{"compound": "tetragonal AgAlSe2(110)/chalcopyrite MgGeP2(110)", "method": "hybrid DFT (HSE06)", "remark": "not checked against measurements", "valence band offset of AgAlSe2 with respect to MgGeP2 [eV]": -0.28, "conduction band offset of AgAlSe2 with respect to MgGeP2 [eV]": -0.05}
{"compound": "P-4m2 InGaAs2(001) [zincblende (100)] on F-43m ZnSe(100), fit 2", "method": "r2SCAN+rVV10", "remark": "not checked against measurements", "valence band offset of InGaAs2 with respect to ZnSe [eV]": 0.49, "conduction band offset of InGaAs2 with respect to ZnSe [eV]": -1.05}
{"compound": "I-42d ZnSnAs2(110) on I-42d CdSnAs2(110)", "method": "hybrid DFT (HSE06)", "remark": "not checked against measurements", "valence band offset of ZnSnAs2 with respect to CdSnAs2 [eV]": 0.01, "conduction band offset of ZnSnAs2 with respect to CdSnAs2 [eV]": 0.48}
{"compound": "F-43m InAs(110) on Fddd InOF(101)", "method": "r2SCAN+rVV10 with HSE06 band edges", "valence band offset of InAs with respect to InOF [eV]": 3.12, "conduction band offset of InAs with respect to InOF [eV]": 0.27}
{"compound": "monoclinic Ga2O3(100)/cubic ZnSe(110)", "method": "r2SCAN+rVV10 with HSE06 band edges", "valence band offset of Ga2O3 with respect to ZnSe [eV]": -2.06, "conduction band offset of Ga2O3 with respect to ZnSe [eV]": -0.23}
{"compound": "rhombohedral RbNdSe2(10-14)/hexagonal MoTe2(0001)", "method": "r2SCAN+rVV10 with HSE06 band edges", "remark": "4f levels left out", "valence band offset of RbNdSe2 with respect to MoTe2 [eV]": -0.01, "conduction band offset of RbNdSe2 with respect to MoTe2 [eV]": 1.29}
{"compound": "tetragonal InGaAs2(001) [zincblende (100)]/tetragonal CdSnAs2(100), fit 4", "method": "r2SCAN+rVV10", "remark": "not checked against measurements", "valence band offset of InGaAs2 with respect to CdSnAs2 [eV]": 0.03, "conduction band offset of InGaAs2 with respect to CdSnAs2 [eV]": 0.26}
{"compound": "cubic YN(100)/cubic ZnSe(100)", "method": "r2SCAN+rVV10 with HSE06 band edges", "valence band offset of YN with respect to ZnSe [eV]": -0.14, "conduction band offset of YN with respect to ZnSe [eV]": -1.41}
{"compound": "ferroelectric orthorhombic HfO2(110)/rhombohedral BaTiO3(11-20)", "method": "r2SCAN+rVV10 with HSE06 band edges", "valence band offset of HfO2 with respect to BaTiO3 [eV]": -0.76, "conduction band offset of HfO2 with respect to BaTiO3 [eV]": 1.61}
{"compound": "trigonal HfS2(0001)/tetragonal InPS4(100)", "method": "r2SCAN+rVV10 with HSE06 band edges", "valence band offset of HfS2 with respect to InPS4 [eV]": 0.63, "conduction band offset of HfS2 with respect to InPS4 [eV]": -0.99}
{"compound": "P63/mmc MoS2(0001) on Fm-3m CsF(100)", "method": "r2SCAN+rVV10 with HSE06 band edges", "valence band offset of MoS2 with respect to CsF [eV]": 1.10, "conduction band offset of MoS2 with respect to CsF [eV]": -4.80}
{"compound": "F-43m InSb(100) on P-4m2 CdZnTe2(001) [zincblende (100)], fit 4", "method": "r2SCAN+rVV10 with dielectric-dependent hybrid r2SCAN band edges", "remark": "not checked against measurements", "valence band offset of InSb with respect to CdZnTe2 [eV]": 0.58, "conduction band offset of InSb with respect to CdZnTe2 [eV]": -1.16}
{"compound": "P31c Si3N4(10-10) on R-3m KYS2(10-14)", "method": "r2SCAN+rVV10 with HSE06 band edges", "valence band offset of Si3N4 with respect to KYS2 [eV]": -0.57, "conduction band offset of Si3N4 with respect to KYS2 [eV]": 2.32}
{"compound": "cubic Ge(110)/tetragonal Si3Ge(112) [diamond structure (110)]", "method": "r2SCAN+rVV10 with HSE06 band edges", "remark": "not checked against measurements", "valence band offset of Ge with respect to Si3Ge [eV]": 0.65, "conduction band offset of Ge with respect to Si3Ge [eV]": 0.50}
{"compound": "cubic Na2S(110)/cubic LaAlO3(110)", "method": "r2SCAN+rVV10 with HSE06 band edges", "valence band offset of Na2S with respect to LaAlO3 [eV]": 1.35, "conduction band offset of Na2S with respect to LaAlO3 [eV]": 0.06}
{"compound": "cubic GaSb(110)/orthorhombic InS(010)", "method": "r2SCAN+rVV10 with HSE06 band edges", "valence band offset of GaSb with respect to InS [eV]": 1.20, "conduction band offset of GaSb with respect to InS [eV]": -0.08}
{"compound": "orthorhombic GeS(100)/orthorhombic Ba2ZnAs2(010)", "method": "r2SCAN+rVV10 with HSE06 band edges", "valence band offset of GeS with respect to Ba2ZnAs2 [eV]": -0.73, "conduction band offset of GeS with respect to Ba2ZnAs2 [eV]": -0.16}
{"compound": "I-42d ZnGeP2(101) on Pmc21 AlInN2(100) [wurtzite (11-20)]", "method": "r2SCAN+rVV10 with HSE06 band edges", "valence band offset of ZnGeP2 with respect to AlInN2 [eV]": 1.19, "conduction band offset of ZnGeP2 with respect to AlInN2 [eV]": 0.54}
{"compound": "tetragonal InGaP2(100) [zincblende (110)]/tetragonal CdSnP2(110)", "method": "r2SCAN+rVV10", "remark": "not checked against measurements", "valence band offset of InGaP2 with respect to CdSnP2 [eV]": -0.04, "conduction band offset of InGaP2 with respect to CdSnP2 [eV]": 0.51}
{"compound": "cubic C(110)/cubic La2Hf2O7(110)", "method": "r2SCAN+rVV10 with HSE06 band edges", "valence band offset of C with respect to La2Hf2O7 [eV]": 1.35, "conduction band offset of C with respect to La2Hf2O7 [eV]": 0.75}
{"compound": "tetragonal BaTiO3(100)/orthorhombic Cs2S3(010)", "method": "r2SCAN+rVV10 with HSE06 band edges", "valence band offset of BaTiO3 with respect to Cs2S3 [eV]": -1.54, "conduction band offset of BaTiO3 with respect to Cs2S3 [eV]": -0.67}
{"compound": "tetragonal SnO2(110)/hexagonal Sr3GaN3(10-11)", "method": "r2SCAN+rVV10 with HSE06 band edges", "valence band offset of SnO2 with respect to Sr3GaN3 [eV]": -2.58, "conduction band offset of SnO2 with respect to Sr3GaN3 [eV]": -1.15}
{"compound": "tetragonal Si3Ge(112) [diamond structure (110)]/cubic Si(110)", "method": "r2SCAN+rVV10", "remark": "not checked against measurements", "valence band offset of Si3Ge with respect to Si [eV]": 0.25, "conduction band offset of Si3Ge with respect to Si [eV]": -0.04, "observed": "the interface of Si with Si0.75Ge0.25: conduction band offset 0 eV (in size, film, strained, on unstrained Si (y = 0), error 60 meV, in situ x-ray photoemission); the interface of Si0.75Ge0.25 with Si: valence band offset 0.13 eV (Si0.75Ge0.25's edge is the higher)"}
{"compound": "cubic Si(100)/cubic Cu3TaS4(100)", "method": "r2SCAN+rVV10 with HSE06 band edges", "valence band offset of Si with respect to Cu3TaS4 [eV]": 1.23, "conduction band offset of Si with respect to Cu3TaS4 [eV]": -0.51}
{"compound": "chalcopyrite CuBS2(101)/orthorhombic GeSe(100)", "method": "r2SCAN+rVV10 with HSE06 band edges", "valence band offset of CuBS2 with respect to GeSe [eV]": -0.33, "conduction band offset of CuBS2 with respect to GeSe [eV]": 1.07}
{"compound": "orthorhombic Bi2MoO6(100)/cubic AlP(100)", "method": "r2SCAN+rVV10 with HSE06 band edges", "valence band offset of Bi2MoO6 with respect to AlP [eV]": -1.14, "conduction band offset of Bi2MoO6 with respect to AlP [eV]": -0.35}
{"compound": "cubic GeTe(111)/InSe(0001) (P-6m2)", "method": "r2SCAN+rVV10 with HSE06 band edges", "valence band offset of GeTe with respect to InSe [eV]": 1.23, "conduction band offset of GeTe with respect to InSe [eV]": 0.41}
{"compound": "cubic GaAs(110)/cubic AlP(110)", "method": "r2SCAN+rVV10 with HSE06 band edges", "valence band offset of GaAs with respect to AlP [eV]": 1.20}
{"compound": "F-43m GaAs(100) on Fm-3m RbF(100)", "method": "r2SCAN+rVV10 with HSE06 band edges", "valence band offset of GaAs with respect to RbF [eV]": 5.13, "conduction band offset of GaAs with respect to RbF [eV]": -1.30}
{"compound": "C2/m Gd3BiO3(001) on P-3m1 SrMg2As2(0001)", "method": "r2SCAN+rVV10 with HSE06 band edges", "remark": "4f levels left out", "valence band offset of Gd3BiO3 with respect to SrMg2As2 [eV]": 1.20, "conduction band offset of Gd3BiO3 with respect to SrMg2As2 [eV]": -0.04}
{"compound": "tetragonal CuGaSe2(110)/orthorhombic Sr2Ta2O7(010)", "method": "r2SCAN+rVV10 with HSE06 band edges", "valence band offset of CuGaSe2 with respect to Sr2Ta2O7 [eV]": 3.20, "conduction band offset of CuGaSe2 with respect to Sr2Ta2O7 [eV]": 0.20}
{"compound": "tetragonal CuInSe2(103)/layered LiNbO2(0001)", "method": "r2SCAN+rVV10 with HSE06 band edges", "valence band offset of CuInSe2 with respect to LiNbO2 [eV]": -0.40, "conduction band offset of CuInSe2 with respect to LiNbO2 [eV]": -2.02}